crystal; symmetry; system; method; remark; ΔE_B(Ca 2p) relative to Ca_Ga (q = -1) [eV]
wurtzite GaN; P63mc; Ca on Ga's site next to interstitial Ga, charge +2, atom: Ca with 6 N at 2.09 to 2.65 Å and 5 Ga at 2.48 to 2.63 Å, part of the defect; HSE06 ΔSCF on r²SCAN geometries; such values missed their lab check, which had only other elements; 1.33
beta-Ga2O3; -; Ca_Ga–Hf_Ga center, charge 0, on the Ga site with 6 O at 1.94 to 2.07 Å, atom: Ca with 6 O at 2.16 to 2.35 Å, part of the defect; PBEsol ΔSCF on r²SCAN geometries; such values missed their lab check, which had only other elements; 0.48